According to r2SCAN+rVV10, MgZnSb2 (P4/nmm) has a magnetic moment of 0.00 μB/atom.